DFT results

LAK on r2SCAN geometries predicts that an O atom (bonded to 1 In, 1 Ga and 1 Zn; 3.85 Å from the defect) at interstitial H (charge -1; as a hydroxyl; nearest metals Ga at 2.4 Å, Zn at 2.5 Å, Zn at 2.9 Å, Zn at 2.9 Å and Ga at 3.1 Å) in a-InGaZnO₄ (cooling rate 3 K/ps) (remark: such values missed their lab check; a learned potential made the glass; metals trap two of the electrons, and in HSE06 such forms are almost never as stable as charge +1; the sign means little, as η is near 1) has a quadrupole coupling C_Q of ¹⁷O of 3.62 MHz. r2SCAN+rVV10 predicts that a surface O atom (bonded to Si, and to Mo of the adsorbate; 0.4 Å below the adsorbate-free surface's top heavy atom) beside the adsorbed product of the step O-MoCl4* + H2S → O-MoCl3(SH)* + HCl (earlier: MoCl5 binds at O-H and loses Cl as HCl) on α-cristobalite SiO2(101) with 4.9 single silanols per nm² (coverage 0.61 per nm²) (remark: the product may have lower forms) has a bond length O-Si of 1.67 Å and a bond length O-Mo (to the adsorbate) of 1.81 Å. transition-state theory on r2SCAN+rVV10 predicts that the reaction [C5H14NSi]* + AlMe3 → Me* + [C5H14NSi]AlMe2* (AlMe3 = trimethylaluminium) at a full inhibitor layer of (dimethylamino)trimethylsilane (bound by SiMe3(NMe2) → SiC5H14N* + ½ H2; 1.9 per nm²) on bare Ru(0001) (1.57 nm² cell, gas at 10 Pa) (remark: not checked against measurements; an unconfirmed saddle; with estimated vibrations) has a log10 of the prefactor of the reaction from the adsorbed state in s⁻¹ (250 °C) of 13.1 and a log10 of the rate constant of the reaction from the adsorbed state in s⁻¹ (250 °C) of -1.1. HSE06 (partly with r2SCAN force constants) + T-matrix and Boltzmann transport gives Zr_Hf in monoclinic hafnium oxide in P2₁/c (1e20 neutral defects per cm³ at 300 K, in the relaxation time approximation) (remark: the same calculation in r2SCAN missed its lab check; the host's anharmonic force constants fit less well than usual) a phonon frequency (below which 50% of the heat is carried) of 2.3 THz and a phonon mean free path (below which 50% of the heat is carried) of 42 nm.